Calculated properties

Calculations on Al$_4$PdLa [#63] with r2SCAN yield an absorptive part of the interband relative permittivity at 3 eV of 14 and an absorptive part of the interband relative permittivity at 5 eV of 7.3.
With r2SCAN, we obtain for ScMnSe$_3$ [#148] (remark: metallic, and in good metals electrons carry most of the heat) a bulk/shear modulus ratio of 2.71, a v$_l$ of 4.46 km s⁻¹, a sound velocity v$_T$ (shear mode) of 2.22 km s⁻¹, a Debye sound velocity v$_D$ of 2.49 km s⁻¹, a Debye temperature of 262 K and a κ$_{min}$ of 0.62 W/(m K).
With r2SCAN, we obtain for Al$_2$GaNi$_2$ [#164] a reflectance at 450 nm of 42 %, a reflectance at 550 nm of 46 %, a reflectance at 633 nm of 50 % and a reflectance at 650 nm of 50 %.
Calculations on AlAuSr [#194] with r2SCAN yield an unscreened intraband plasma energy of 5.70 eV, a smallest principal Drude plasma energy ħω_p of 4.95 eV, a lowest plasmon energy ħω_pl of 3.39 eV, a transparency bandwidth above the plasmon resonance of 0.00 eV, a plasmonic figure of merit −ε′/ε″ at 633 nm of 1.5 and a solar absorptance of an opaque sample of 30 %.
Calculations on Ba2LaAu [P4mm] with r2SCAN yield an unscreened intraband plasma energy of 2.21 eV, a smallest principal Drude plasma energy ħω_p of 1.43 eV, a lowest plasmon energy ħω_pl of 8.32 eV, a plasmonic figure of merit −ε′/ε″ at 633 nm of 0.40, a solar absorptance of an opaque sample of 44 % and a T$_{lum}$ (film thickness 10 nm) of 41 %.
With HSE06, we obtain for LaRuSbO [P4/nmm] a calculated bandgap energy of 0.00 eV.
Calculations on AuCs$_8$Br$_3$ [#166] with r²SCAN+rVV10 yield a Cs 5p electron count per atom (filled states) of 6.0, a band center ε_5p − E$_F$ of occupied Cs states of -11.05 eV, an Au 5d electron count per atom (filled states) of 10, a band center ε_5d − E$_F$ of occupied Au states of -4.42 eV, a Br 4p electron count per atom (filled states) of 5.8 and a band center ε_4p − E$_F$ of occupied Br states of -4.98 eV.
With r2SCAN, we obtain for Mn$_4$MoSiC [#36] a mean Bader charge on molybdenum atoms of 0.35 e, a mean Bader charge on manganese atoms of 0.44 e, a mean Bader charge on silicon atoms of -0.64 e and a mean Bader charge on carbon atoms of -1.48 e.